According to hybrid DFT (HSE06), MnSbS3 (R-3) (-2.4% biaxial strain in the (0001) plane) has a calculated band-gap energy of 0.54 eV. At the DFT (PBEsol) level, a two-dimensional structure of gallium(II) sulfide (under an in-plane biaxial strain of -3%) shows a lowest ω_opt(Γ) (< 0 if imaginary) of 67.36 cm-1. At the DFT (PBE) level, SnSi5Ge6 (P-4m2) (shear strain of +1.12% between the [110] and [001] directions) (remark: doubtful) shows an electron band mass of 0.29 m_0. According to rSCAN, ordered Ge0.75Si0.25O2 (P2/m) (biaxial ε_∥ = +2.4%, (010) plane) has a harmonic mean of the directional hole effective masses of 1.365 m_0. At the DFT (LDA) level, niobium diarsenide (C2/m) (shear strain of +1.5% between the [010] and [100] directions) (remark: doubtful) shows a density of states N(E) averaged over approximately E_F ± 0.2 eV of 0.100 states/eV per atom. At the DFT (LDA) level, Ba2ZrPbO6 (P4/mmm) shows a formation energy from the elements of -2.87 eV/atom. According to WC, AgAuCd2Bi2 (R3m) (biaxial ε_∥ = +0.5%, (0001) plane) has a density of states N(E) averaged over approximately E_F ± 0.2 eV of 0.360 states/eV per atom. At the PET-OMat-S (machine-learned potential) level, In2CS (P3m1) (remark: without LO-TO splitting) shows a highest Γ-point phonon frequency of 505 cm-1. At the DFT (PBE) level, ZrTi3O8 (P-4m2) shows a calculated band-gap energy of 2.06 eV. According to DFT (r2SCAN), ordered Sn0.5Ge0.1Si0.4 (Imm2) (remark: doubtful: it includes the strain energy of another functional's geometry) has a formation energy from the elements of 0.13 eV/atom. According to HSE03, Ge2Sb2S5 (Cm) has a calculated minimum vertical band gap of 0.487 eV. At the SevenNet-0 (machine-learned potential) level, Mg2SnSe3 (P-3m1) shows a lowest ω_opt(Γ) (< 0 if imaginary) of 37.34 cm-1. At the GFN1-xTB (tight binding) level, PbSi3C2Ge2 (P3m1) (under 4 GPa pressure) shows an atomic volume of 16.3 Å3/atom. According to PW91, L12 Pt3Zn (cell parameters taken from Pt3Ag) has a density of states N(E) averaged over approximately E_F ± 0.2 eV of 1.051 states/eV per atom, a VRH shear modulus G of 50.48 GPa, a VRH-averaged elastic modulus E of 136.6 GPa, a C11 of 199.5 GPa, a C12 of 132.7 GPa and a C44 of 66.64 GPa. At the hybrid DFT (HSE06) level, LaScAl2O6 (R32) shows a calculated band-gap energy of 5.53 eV. According to r2SCANh, Ta3VO10 (Pm) ((100) biaxial strain, ε_∥ = +1.5%, ε_⊥ = 0) has a calculated band-gap energy of 2.50 eV.